compound  space group  system  functional  remark  energy of substitution [eV]
PdSe2  Pa-3  Cu substituting for Pd, 1 in 8  PBE  -  0.47
Cs2CdSe2O6  R-3m, #166  aluminum atom occupying a cadmium lattice site (Al(Cd)), 1 in 4  PBEsol  -  -1.53
Ag2BiO3  Pc  Pd substituting for Ag (site 1 of 4), 1 in 8  PBEsol  -  -0.76
ilmenite NiTiO3  R-3  Cr substituting for Ni, 1 in 8  PBEsol  not the ground state  -2.28
WO3 (tungsten(VI) oxide)  Pmmn, #59  niobium atom occupying a tungsten lattice site (Nb(W)), under -1% of biaxial strain in the (100) plane, 1 in 8  r2SCAN  -  0.27
GaAl3N4  Cm, #8  cadmium atom occupying a gallium lattice site (Cd(Ga)) (site 1 of 2), 1 in 4  r2SCAN  -  4.29
YScAl4N6  Cm  S substituting for N (next to 3 Al and 1 Sc), 1 in 18  r2SCAN  -  2.66
Mg2GeSiO6  R3  Cu substituting for Mg (site 2 of 2), 1 in 8  PET-OMat-S (machine-learned potential)  -  5.06
KCdSb  P4/nmm, #129  sulfur atom occupying an antimony lattice site (S(Sb)), 1 in 8  PET-OMat-S (machine-learned potential)  -  -0.57
BaScO2I  C2/c, #15  selenium atom occupying an iodine lattice site (Se(I)), 1 in 6  PBEsol  -  2.35
Si7C  P-43m, #215  boron atom occupying a carbon lattice site (B(C)), 1 in 4  PBE  -  -0.74
SiC (silicon carbide)  P3m1, #156  boron atom occupying a carbon lattice site (B(C)) (site 1 of 5), 1 in 20  PBE+D3(BJ)  doubtful: it includes the strain energy of another functional's geometry  2.10